First-principles data

compound; symmetry; system; functional; remark; ionization energy [eV]; observed
HgZn3Te4(0 1 0) slab; Cm, monoclinic; 10.9 Å film; r2SCAN; -; 5.33; -
thorium disulfide(1 1 0) slab; Fm-3m, cubic; 11.7 Å film; EV93; -; 4.45; -
Al2NP(1 1 0) slab; Pmc21, orthorhombic; 6.0 Å film; r2SCAN; -; 5.74; -
Al2SiTe; I-42d; (110) surface, 6.3 Å film; HSE06; -; 5.38; -
TlInF3(1 1 0) slab; C2/m, monoclinic; 8.4 Å film; HISS; -; 6.88; -
chalcopyrite CuBSe2(1 1 0) slab; -; 7.4 Å film; HSE06; -; 5.80; -
trirutile zinc tantalate(0 0 1) slab; -; 13.7 Å film; OFR2; -; 7.15; -
Mg2Si3O8(1 1 0) slab; C2/m, monoclinic; 9.4 Å film; optB88-vdW; -; 7.73; -
β-CsBiS2(0 0 1) slab; -; 10.8 Å film; r2SCAN+SOC; -; 4.55; -
silver chloride(1 1 0) slab; P42/mnm, tetragonal; 7.5 Å film; PBEsol; doubtful: the cells may differ in a second way, such as a distortion that only some of them made, so their differences needn't come from the stated change; 6.26; AgCl (Fm-3m): ionisation energy 6 eV (photoemission threshold)
Y2CS(11-20) slab; P63/mmc, hexagonal; 5.5 Å film; PBEsol; -; 3.22; -
MgPb2S3(10-10) slab; P-3m1, trigonal; 13.8 Å film; LDA; -; 5.00; -
Sr2Bi2O2Te3(0 1 0) slab; C2/m, monoclinic; 8.5 Å film; vdW-DF2; -; 4.58; -
Sc4SnC2Se(11-20) slab; P-6m2, hexagonal; 5.1 Å film; HSE06; -; 3.82; -
Ga2Al3AsSb4(0 1 0) slab; Cm, monoclinic; 6.4 Å film; LDA; -; 5.08; -
NaPdO6I; P312; (11-20) surface, 10.3 Å film; PBEsol; -; 6.51; -